DFT results

The reaction SiH2Cl2(g) → SiHCl2* + H* (dissociative adsorption) at the two atoms of the upper terrace's last dimer (bare Si and bare Si) on clean Si(001)-2×1 with rebonded SB steps (4.73 nm² cell) was studied in r2SCAN+rVV10 (remark: the steps were kept buckled, though a level form with spins is lower in some methods), where its ΔE_ZPE of the intrinsic activation barrier (adsorbed state → TS) equals 0.00 eV, its ZPE correction to the apparent activation barrier, measured from the separated reactants equals -0.01 eV, its change in zero-point energy on adsorption, before reaction equals -0.01 eV and its ZPE correction to the reaction energy, separated reactants → product equals 0.02 eV.